First-principles data

| formula | symmetry | method | density of states at the Fermi level [per eV per atom] |
|---|---|---|---|
| SrYAgSn | #216 | r2SCAN | 0.39 |
| Ca₂Pd₃ZnAs₄ | #115 | r2SCAN | 0.38 |
| BaPrMn₂O₅ | #123 | r²SCAN+U | 0.083 |
| La3Co2Si4 | C2/m | r2SCAN | 0.43 |
| NaSc₄F₁₂ | #139 | r2SCAN | 0.28 |
| Y₂PdPt₂ | #127 | r2SCAN | 0.42 |
| YAuIn | #189 | r2SCAN | 0.34 |
| ZrNi₂Si₂ | #139 | r2SCAN | 0.51 |
| Mg₄RhPd₃ | #166 | r2SCAN | 0.23 |
| ordered Ta₁.₅Nb₁.₅Rh | #25 | r2SCAN | 0.46 |
| Ta₆RhPt | #200 | r2SCAN | 0.73 |
| Y₈FeAg₂ | #12 | r2SCAN | 0.69 |
| Fe₂IrPt₅ | #55 | r2SCAN | 0.64 |
| BaZnAlGe₂ | #119 | r2SCAN | 0.33 |
| YFeNi2 | P63/mmc | r2SCAN | 0.57 |
| Sc2Au8Al | Immm | r2SCAN | 0.28 |
| Sr₂In₃Sn₂ | #12 | r2SCAN | 0.28 |
| BaPtAuAl₅ | #44 | r2SCAN | 0.26 |
| La₂AlSi₂ | #55 | r2SCAN | 0.39 |
| Pr₂MgGe₂ | #127 | r2SCAN | 0.35 |
| Sr₂PdAgIn₄ | #38 | r2SCAN | 0.38 |
| ScAu₂Ga | #194 | r2SCAN | 0.52 |
| Ba2In2Ge2As | C2/m | r2SCAN | 0.25 |
| ZnInGa₄ | #12 | r2SCAN | 0.36 |